Calculated properties

YMg2Ru (Cmcm) | DFT-r2SCAN | width of the energy range where the principal components of Re ε differ in sign 0.00 eV | mean imaginary dielectric constant ε₂ due to interband transitions at wavelengths of 800 to 2500 nm 35
Ba2Ni3N2 (Aea2, No. 41) | DFT-r2SCAN | modulus of hydrostatic compression 72.9 GPa
HfGa2 (Cmmm, No. 65) | DFT-r2SCAN | Im ε_inter at ħω = 0.5 eV 51 | Im ε_inter at ħω = 0.75 eV 36 | Im ε_inter at ħω = 1 eV 32 | Im ε_inter at ħω = 1.25 eV 27 | Im ε_inter at ħω = 1.5 eV 28 | Im ε_inter at ħω = 2 eV 27
Sc3RuGa3 (C2/m, No. 12) | DFT-r2SCAN | width of the energy range where the principal components of Re ε differ in sign 0.00 eV | mean imaginary dielectric constant ε₂ due to interband transitions at wavelengths of 800 to 2500 nm 36
CsYP4O12 (P2_1/c, No. 14) | DFT-r2SCAN | electron effective mass m* 0.58 m₀
Cs2ReOCl5 (I4mm, No. 107) | r²SCAN+rVV10 shifted to the HSE06 gap | n⊥c (λ = 589 nm) 1.83 | RI at 589 nm (along c) 1.89
LaCu3Si (I4mm) | DFT-r2SCAN | elastic constant C11 188 GPa | elastic constant C12 40.7 GPa | elastic constant C13 84.9 GPa | elastic constant C33 135 GPa | elastic constant C44 28.5 GPa | elastic constant C66 0.9 GPa
Y4Al5Si2 (P2/m, No. 10) | DFT-r2SCAN | electric field gradient Vzz at Si -1.85 ×10²¹ V/m² | quadrupole asymmetry parameter for silicon 0.51